Computed values

When Ti₂Cu₃Al (101̄0) (P6₃/mmc) (12.8 Å thick) is calculated with HSE06, the average DOS within approximately ±0.2 eV of the Fermi level is 0.408 states/eV per atom, the spin polarization ratio near the Fermi energy is 11.95 % and the highest spin magnetic moment among all atomic sites is 1.444 μ_B.

We ran PBEsol on CrPt₅ (Cmmm) and found that its average DOS within approximately ±0.2 eV of the Fermi level is 1.353 states/eV per atom, its spin polarization ratio near the Fermi energy is 39.71 %, its Hill shear modulus is 98.88 GPa, its Young's modulus E in the Hill approximation is 264.1 GPa, its highest spin magnetic moment among all atomic sites is 2.459 μ_B and its isotropic Poisson ratio (VRH) is 0.335.

We ran HSE06 on BaAuGe (112̄0) (P6̄m2) (11.1 Å thick) and found that its average DOS within approximately ±0.2 eV of the Fermi level is 0.594 states/eV per atom.

We ran PBEsol on a thin (001)-oriented layer of MnAsSe (ca. 8 Å thick, in the ordered crystal's own setting, outermost As sites occupied by P) and found that its average DOS within approximately ±0.2 eV of the Fermi level is 0.568 states/eV per atom, its spin polarization ratio near the Fermi energy is -6.02 % and its highest spin magnetic moment among all atomic sites is 2.320 μ_B.

We ran SG4 on ScW (P4/nmm) and found that its average DOS within approximately ±0.2 eV of the Fermi level is 0.842 states/eV per atom and its mean magnitude of the group velocity on the Fermi surface is 3.144 10⁵ m/s.

When Sc₃Rh₄Zn (R3̄m) is calculated with r2SCAN, the average DOS within approximately ±0.2 eV of the Fermi level is 0.285 states/eV per atom.

When PdPb2 (I4/mcm) is calculated with SG4, the average DOS within approximately ±0.2 eV of the Fermi level is 0.506 states/eV per atom.

We ran MS-PBEl on Ag₂Cu₃ (0001) (R3̄m) (10.7 Å thick) and found that its average DOS within approximately ±0.2 eV of the Fermi level is 0.292 states/eV per atom.

We ran optPBE-vdW on the (100) surface of TaW2 (C2/m) (9.6 Å film) and found that its average DOS within approximately ±0.2 eV of the Fermi level is 1.125 states/eV per atom.

When a thin (110)-oriented layer of Rh₄Pt₅ (t_film ≈ 12 Å, surface ∥ parent {100}_cubic) is calculated with r2SCAN, the average DOS within approximately ±0.2 eV of the Fermi level is 1.783 states/eV per atom.

We ran HSE06 on Ni₈ZnSi₂ (001) (Immm) (5.3 Å thick) and found that its average DOS within approximately ±0.2 eV of the Fermi level is 0.163 states/eV per atom, its spin polarization ratio near the Fermi energy is 65.59 % and its highest spin magnetic moment among all atomic sites is 0.938 μ_B.

We ran r2SCAN on Pt₈Ag (I4/mmm) and found that its average DOS within approximately ±0.2 eV of the Fermi level is 1.127 states/eV per atom.

When Hf₂Au₃ (P4/nmm) is calculated with r²SCAN+D3(BJ), the average DOS within approximately ±0.2 eV of the Fermi level is 0.300 states/eV per atom.

We ran PBEsol on the (100) surface of Y5AuSe4 (I4/m) (9.0 Å film) and found that its average DOS within approximately ±0.2 eV of the Fermi level is 0.606 states/eV per atom.

We ran LDA on the (100) surface of In5N2P2Sb (I-4m2) (7.8 Å film) and found that its average DOS within approximately ±0.2 eV of the Fermi level is 0.111 states/eV per atom.

When a thin (110)-oriented layer of Co₄Ni (t_film ≈ 8 Å, surface ∥ parent {210}_cubic) is calculated with PBEsol, the average DOS within approximately ±0.2 eV of the Fermi level is 1.149 states/eV per atom, the spin polarization ratio near the Fermi energy is -68.39 % and the highest spin magnetic moment among all atomic sites is 1.913 μ_B.

We ran PBEsol on the (100) surface of Sc2Co2Zn (Immm) (11.8 Å film) and found that its average DOS within approximately ±0.2 eV of the Fermi level is 0.745 states/eV per atom.

When Ga₄NP₂As (P3m1) is calculated with r2SCAN, the average DOS within approximately ±0.2 eV of the Fermi level is 0.050 states/eV per atom.

We ran TM on a thin (001)-oriented layer of Sr₂TcO₄ (thickness ~13 Å, Pb replacing the outermost Sr atoms) and found that its average DOS within approximately ±0.2 eV of the Fermi level is 0.351 states/eV per atom.

When YRh2B2C (I4/mmm) is calculated with HSE06, the average DOS within approximately ±0.2 eV of the Fermi level is 0.214 states/eV per atom.

When BaPtGe₃ (100) (I4mm) (9.1 Å thick) is calculated with r2SCAN (remark: doubtful), the average DOS within approximately ±0.2 eV of the Fermi level is 0.378 states/eV per atom.

When CrTi₂Te₄ (110) (C2/m) (10.8 Å thick) is calculated with TASK, the average DOS within approximately ±0.2 eV of the Fermi level is 0.361 states/eV per atom, the spin polarization ratio near the Fermi energy is 100 % and the highest spin magnetic moment among all atomic sites is 3.952 μ_B.

When a thin (001)-oriented layer of CoPt (thickness ≈ 7 Å) is calculated with PBEsol, the average DOS within approximately ±0.2 eV of the Fermi level is 1.187 states/eV per atom, the spin polarization ratio near the Fermi energy is -52.62 % and the highest spin magnetic moment among all atomic sites is 1.868 μ_B.

When the (10-10) surface of Hf2ZrC2N (P-3m1) (5.6 Å film) is calculated with PBEsol, the average DOS within approximately ±0.2 eV of the Fermi level is 0.588 states/eV per atom.

When the (001) surface of Ni4Au2Sn7 (C2/m) (8.2 Å film) is calculated with HSE06, the average DOS within approximately ±0.2 eV of the Fermi level is 0.480 states/eV per atom.

When a (100) film of TaRu2Ge (about 8 Å thick (on the ordered crystal's own axes)) is calculated with optB88-vdW, the average DOS within approximately ±0.2 eV of the Fermi level is 0.865 states/eV per atom.

When Sc₃Te₂Se₂ (C2/m) is calculated with r²SCAN-L, the average DOS within approximately ±0.2 eV of the Fermi level is 0.367 states/eV per atom.

We ran HSE06 on CaYPt₂ (Amm2) and found that its average DOS within approximately ±0.2 eV of the Fermi level is 0.345 states/eV per atom and its mean magnitude of the group velocity on the Fermi surface is 6.457 10⁵ m/s.

When Nb₂TiSe₆ (C2/m) is calculated with MS-PBEl, the average DOS within approximately ±0.2 eV of the Fermi level is 0.554 states/eV per atom.

We ran HSE06 on the (110) surface of CoNi2Sn4 (C2/m) (3.8 Å film) and found that its average DOS within approximately ±0.2 eV of the Fermi level is 0.360 states/eV per atom, its spin polarization ratio near the Fermi energy is -9.47 % and its highest spin magnetic moment among all atomic sites is 2.024 μ_B.

We ran PBEsol on Sr₄Ca₃ (101) (I4/mmm) (9.1 Å thick) and found that its average DOS within approximately ±0.2 eV of the Fermi level is 1.490 states/eV per atom.

When IrIn₃ (Cmcm) is calculated with PBEsol, the average DOS within approximately ±0.2 eV of the Fermi level is 0.385 states/eV per atom, the Hill shear modulus is 31.61 GPa, the Young's modulus E in the Hill approximation is 86.00 GPa, the isotropic Poisson ratio (VRH) is 0.360, the speed of sound (longitudinal, polycrystalline) is 3.649 km/s and the transverse acoustic velocity v_T in polycrystalline form is 1.705 km/s.